When a neutral vacant platinum site (VPt) (site 2 of 2) in Pt2Cu3Al4 in P2/m, No. 10 (36-atom supercell, referenced to the pure elements) is calculated with SG4 (remark: doubtful: it includes the strain energy of another functional's geometry), the formation energy is 2.13 eV.
We ran DFT-HSE06 on a (010)-oriented Cd2HgS2Te surface in Imm2, No. 44 (12.9-Å-thick slab) and found that its electron affinity is 4.17 eV.
We ran DFT-PBEsol on K2HSBr in P21/m, No. 11 (remark: without LO-TO splitting) and found that its highest zone-center phonon is 2562 cm⁻¹.
When NiCu2Sn2Sb2 in Cm, No. 8 is calculated with SOGGA11 (remark: doubtful: it includes the strain energy of another functional's geometry), the energy of mixing from NiCu2Sn4 and NiCu2Sb4 in the R-3m structure is 16.11 meV/atom.
We ran rSCAN on a neutral Ga-on-Nb antisite in Nb2Ga3Al3 in P-4m2 (32-atom cell, from the pure elements) (remark: doubtful: it includes the strain energy of another functional's geometry) and found that its formation energy is 3.57 eV.
When a sheet of In2Ga4Te5Se in Cm (2 layers) is calculated with mTASK (remark: doubtful), the electron affinity is 2.88 eV.
When NaTlCl4 in I41/a, No. 88 is calculated with DFT-r2SCAN (remark: doubtful), the hole mass (harmonic mean over directions) is 3.093 m_e.
When InAu2Bi in Cm, No. 8 is calculated with DFT-r2SCAN, the lattice constant a is 7.161 Å, the lattice constant b is 4.112 Å, the lattice constant c is 7.078 Å, the density is 12.17 g/cm³, the mean distance to the nearest neighbour is 2.845 Å and the mean distance from Bi to its 7 nearest neighbours is 3.054 Å.